At the DFT (r2SCAN) level, the Ga-vacancy pair (GaTi–VO) in rutile titania (charge +1) (remark: such values missed their lab check, which had only other elements) shows a Ti 2p XPS binding energy shift from the pristine host (initial-state approximation, one atom 2.6 Å away from the defect center) of -0.36 eV, a Ti 2p XPS binding energy shift from the pristine host (initial-state approximation, one atom 3.1 Å away from the defect center) of -0.47 eV, a Ti 2p XPS binding energy shift from the pristine host (initial-state approximation, one atom 3.7 Å away from the defect center) of -0.07 eV and a Ti 2p XPS binding energy shift from the pristine host (initial-state approximation, one atom 4.6 Å away from the defect center) of 0.11 eV.